DFT results

Task: estimate the r²SCAN result for a neutral O vacancy defect (next to 1 Fe) in Fe3Sr4LiO12 [#229] (supercell size: 40 atoms).
Answer: maximum change in position of a host atom 0.188 Å

Q: What does r²SCAN give for a neutral Ca self-interstitial in CaSr2P4 [#9] (supercell size: 28 atoms)?
A: The maximum change in position of a host atom is 0.923 Å.

Task: estimate the r2SCAN+D3(BJ) result for a neutral Zn self-interstitial in ZnSn3Cd2O6 [#8] (supercell size: 24 atoms).
Answer: maximum change in position of a host atom 3.025 Å

Q: What does PBEsol give for a neutral S self-interstitial in LaSF [#194] (supercell size: 24 atoms)?
A: The maximum change in position of a host atom is 0.788 Å.

Q: What does r²SCAN give for a neutral Ru interstitial in LaRuIn5 [P4/mmm] (28-atom cell)?
A: The maximum change in position of a host atom is 0.045 Å.

Task: estimate the r²SCAN result for a neutral Sr self-interstitial in SrSe2 [#15] (supercell size: 24 atoms).
Answer: maximum change in position of a host atom 0.889 Å

Q: What does r²SCAN give for a neutral Nb self-interstitial in Ru3Nb2Y [#123] (supercell size: 24 atoms)?
A: The maximum change in position of a host atom is 0.887 Å.

Q: What does rVV10 give for a neutral As self-interstitial in AsS [#19] (supercell size: 32 atoms)?
A: The maximum change in position of a host atom is 1.222 Å.

Q: What does r²SCAN give for a neutral N self-interstitial in AlGa2In2N5 [#8] (supercell size: 30 atoms)?
A: The maximum change in position of a host atom is 0.714 Å.

Task: estimate the PBEsol result for the neutral C interstitial in Ag2LaSrGe2 [#164] (supercell size: 24 atoms).
Answer: maximum change in position of a host atom 0.380 Å

Q: What does r2SCAN+rVV10 give for a neutral Ta interstitial in Ta2NbMoSe8 [Imm2] (24-atom cell) (remark: doubtful: the cells may differ in a second way, such as a distortion that only some of them made, so their differences needn't come from the stated change)?
A: The maximum change in position of a host atom is 3.246 Å.

Task: estimate the HSE06 result for a neutral F vacancy defect (next to 1 Mn) in MnLaF5 [#15] (supercell size: 28 atoms) (remark: not the ground state).
Answer: maximum change in position of a host atom 0.182 Å

Task: estimate the r²SCAN result for a neutral In vacancy defect (next to 2 Zn) in In2ZnSr2 [#12] (supercell size: 30 atoms).
Answer: maximum change in position of a host atom 0.258 Å

Q: What does r²SCAN give for a neutral Cd self-interstitial in BiCd2AsO6 [#36] (supercell size: 40 atoms)?
A: The maximum change in position of a host atom is 1.593 Å.

Q: What does r²SCAN give for a neutral B interstitial in TiTaCN [R3m] (28-atom cell)?
A: The maximum change in position of a host atom is 0.591 Å.

Q: What does r²SCAN give for a neutral H interstitial in TlYbS2 [R-3m] (28-atom cell)?
A: The maximum change in position of a host atom is 0.386 Å.

Q: What does r²SCAN give for the neutral C interstitial in Cu8Ir [#139] (supercell size: 27 atoms)?
A: The maximum change in position of a host atom is 0.135 Å.

Task: estimate the r²SCAN result for a neutral O vacancy defect (5-fold site) in SnCoAc2O6 [#12] (supercell size: 30 atoms) (remark: not the ground state).
Answer: maximum change in position of a host atom 0.323 Å

Task: estimate the r²SCAN result for the neutral O interstitial in CuCaAs [#187] (supercell size: 24 atoms).
Answer: maximum change in position of a host atom 0.173 Å

Task: estimate the r²SCAN result for a neutral P self-interstitial in AlGa5P4As2 [#8] (supercell size: 36 atoms).
Answer: maximum change in position of a host atom 1.153 Å

Task: estimate the r2SCAN+D3(BJ) result for the neutral Li interstitial in TeSe2 [#5] (supercell size: 24 atoms).
Answer: maximum change in position of a host atom 0.604 Å

Q: What does r²SCAN give for the neutral C interstitial in RhTaP [#157] (supercell size: 27 atoms)?
A: The maximum change in position of a host atom is 0.258 Å.

Task: estimate the r²SCAN result for the neutral H interstitial in MoTa3Si2 [#42] (supercell size: 36 atoms).
Answer: maximum change in position of a host atom 0.061 Å

Task: estimate the r²SCAN result for a neutral H interstitial in BeZnTe2 [P-4m2] (32-atom cell).
Answer: maximum change in position of a host atom 0.575 Å